According to DFT (r2SCAN), Chevrel phase TmMo6Se8 has an absorption cross section per unit volume of a small sphere in water from 400 to 700 nm of 7.0 μm²/μm³ and an absorption cross section per unit volume of a small sphere in water from 700 to 1350 nm of 1.3 μm²/μm³.

At the DFT (r2SCAN) level, NbCoNiB2 (space group I-4m2) shows an absorption cross section per unit volume of a small sphere in water from 400 to 700 nm of 16 μm²/μm³ and an absorption cross section per unit volume of a small sphere in water from 700 to 1350 nm of 4.4 μm²/μm³.

At the DFT (r2SCAN) level, CaPdAgSn (space group F-43m, cubic) shows an absorption cross section per unit volume of a small sphere in water from 400 to 700 nm of 27 μm²/μm³ and an absorption cross section per unit volume of a small sphere in water from 700 to 1350 nm of 8.3 μm²/μm³.

According to DFT (r2SCAN), Mg2SnN (space group R-3m, rhombohedral) has an absorption cross section per unit volume of a small sphere in water from 400 to 700 nm of 18 μm²/μm³ and an absorption cross section per unit volume of a small sphere in water from 700 to 1350 nm of 2.9 μm²/μm³.

At the DFT (r2SCAN) level, LaRuPdSi2 (space group I-4m2) shows an absorption cross section per unit volume of a small sphere in water from 400 to 700 nm of 18 μm²/μm³ and an absorption cross section per unit volume of a small sphere in water from 700 to 1350 nm of 6.6 μm²/μm³.

According to DFT (r2SCAN), Y2Pd2Pt4Si (space group I4/mmm, tetragonal) has an absorption cross section per unit volume of a small sphere in water from 400 to 700 nm of 17 μm²/μm³ and an absorption cross section per unit volume of a small sphere in water from 700 to 1350 nm of 6.0 μm²/μm³.

According to r2SCAN+rVV10, indium(I) selenide (space group C2/m, monoclinic) has an absorption cross section per unit volume of a small sphere in water from 400 to 700 nm of 10 μm²/μm³ and an absorption cross section per unit volume of a small sphere in water from 700 to 1350 nm of 4.6 μm²/μm³.

According to DFT (r2SCAN), La3CO2 (space group Fddd, orthorhombic) has an absorption cross section per unit volume of a small sphere in water from 400 to 700 nm of 18 μm²/μm³ and an absorption cross section per unit volume of a small sphere in water from 700 to 1350 nm of 22 μm²/μm³.

According to DFT (r2SCAN), Ba2Au3ZnGa4 (space group P-4m2, tetragonal) has an absorption cross section per unit volume of a small sphere in water from 400 to 700 nm of 22 μm²/μm³ and an absorption cross section per unit volume of a small sphere in water from 700 to 1350 nm of 5.5 μm²/μm³.

At the DFT (r2SCAN) level, Ca2Pd2P (space group C2/c, monoclinic) shows an absorption cross section per unit volume of a small sphere in water from 400 to 700 nm of 19 μm²/μm³ and an absorption cross section per unit volume of a small sphere in water from 700 to 1350 nm of 4.9 μm²/μm³.

At the r2SCAN+rVV10 level, CaSbSe2F (space group P4/nmm) shows an absorption cross section per unit volume of a small sphere in water from 400 to 700 nm of 24 μm²/μm³ and an absorption cross section per unit volume of a small sphere in water from 700 to 1350 nm of 2.1 μm²/μm³.

At the DFT (r2SCAN) level, LaRhAg (space group Pmma, orthorhombic) shows an absorption cross section per unit volume of a small sphere in water from 400 to 700 nm of 17 μm²/μm³ and an absorption cross section per unit volume of a small sphere in water from 700 to 1350 nm of 5.0 μm²/μm³.

According to DFT (r2SCAN), Ba2Ag15Ga2 (space group R-3m) has an absorption cross section per unit volume of a small sphere in water from 400 to 700 nm of 32 μm²/μm³ and an absorption cross section per unit volume of a small sphere in water from 700 to 1350 nm of 3.1 μm²/μm³.

According to DFT (r2SCAN), EuPd2P2 (space group I4/mmm) has an absorption cross section per unit volume of a small sphere in water from 400 to 700 nm of 19 μm²/μm³ and an absorption cross section per unit volume of a small sphere in water from 700 to 1350 nm of 10 μm²/μm³.

According to DFT (r2SCAN), Sr2CuIO6 (space group I4/m, tetragonal) has an absorption cross section per unit volume of a small sphere in water from 400 to 700 nm of 18 μm²/μm³ and an absorption cross section per unit volume of a small sphere in water from 700 to 1350 nm of 8.3 μm²/μm³.

At the r2SCAN+rVV10 level, La4BiAs2P (space group P2/m) shows an absorption cross section per unit volume of a small sphere in water from 400 to 700 nm of 10 μm²/μm³ and an absorption cross section per unit volume of a small sphere in water from 700 to 1350 nm of 4.9 μm²/μm³.

According to DFT (r2SCAN), Sr2RhPtZn (space group Imm2) has an absorption cross section per unit volume of a small sphere in water from 400 to 700 nm of 20 μm²/μm³ and an absorption cross section per unit volume of a small sphere in water from 700 to 1350 nm of 7.5 μm²/μm³.

At the DFT (r2SCAN) level, Ba3Zn8 (space group Immm, orthorhombic) shows an absorption cross section per unit volume of a small sphere in water from 400 to 700 nm of 32 μm²/μm³ and an absorption cross section per unit volume of a small sphere in water from 700 to 1350 nm of 4.5 μm²/μm³.

According to DFT (r2SCAN), Ca2Ni3Sn2 (space group Pmma, orthorhombic) has an absorption cross section per unit volume of a small sphere in water from 400 to 700 nm of 28 μm²/μm³ and an absorption cross section per unit volume of a small sphere in water from 700 to 1350 nm of 5.9 μm²/μm³.

At the r2SCAN+rVV10 level, PdInBi (space group Cmcm, orthorhombic) shows an absorption cross section per unit volume of a small sphere in water from 400 to 700 nm of 17 μm²/μm³ and an absorption cross section per unit volume of a small sphere in water from 700 to 1350 nm of 4.2 μm²/μm³.

According to r2SCAN+rVV10, Cs6PdSb2 (space group R-3m, rhombohedral) has an absorption cross section per unit volume of a small sphere in water from 400 to 700 nm of 13 μm²/μm³ and an absorption cross section per unit volume of a small sphere in water from 700 to 1350 nm of 4.1 μm²/μm³.

According to DFT (r2SCAN), Pt9Zn2Sn (space group P4/mmm, tetragonal) has an absorption cross section per unit volume of a small sphere in water from 400 to 700 nm of 11 μm²/μm³ and an absorption cross section per unit volume of a small sphere in water from 700 to 1350 nm of 4.3 μm²/μm³.

At the DFT (r2SCAN) level, TiTaPdCu (space group P4mm) shows an absorption cross section per unit volume of a small sphere in water from 400 to 700 nm of 12 μm²/μm³ and an absorption cross section per unit volume of a small sphere in water from 700 to 1350 nm of 3.7 μm²/μm³.

According to DFT (r2SCAN), Mg6In5Ge (space group P2/m, monoclinic) has an absorption cross section per unit volume of a small sphere in water from 400 to 700 nm of 7.8 μm²/μm³ and an absorption cross section per unit volume of a small sphere in water from 700 to 1350 nm of 2.4 μm²/μm³.